Simulation summary

HSE06 hybrid DFT predicts that a lithium-on-zirconium substitution (Li_Zr) in m-zirconium dioxide (charge -2, spin 1/2, about C1 symmetry, nucleus: Zr with 7 O at 2.05 to 2.27 Å, 4.77 Å from the atom with the most spin) (remark: this charge is never the stable one; the isotropic part is numerically unsure by about 3 MHz; the isotropic part lacks core polarization) has a zirconium-91 principal hyperfine coupling (smallest in magnitude) of -0.44 MHz, a ⁹¹Zr principal hyperfine coupling constant of intermediate magnitude of -0.49 MHz and a largest-magnitude principal value of the ⁹¹Zr hyperfine tensor of -2.45 MHz.